At the DD-PBE0 on HSE06 geometries level, cadmium at the zirconium position (CdZr) in monoclinic ZrO2 [P21/c] (charge -1, spin 1/2, about C1 symmetry, nucleus: Zr with 7 O at 1.99 to 2.32 Å, 4.71 Å from the atom with the most spin) (remark: this charge is never the stable one) shows a quadrupole coupling eQVzz/h of ⁹¹Zr of -18.7 MHz and a net spin on the atom (in its Voronoi cell) of 0.002 electrons.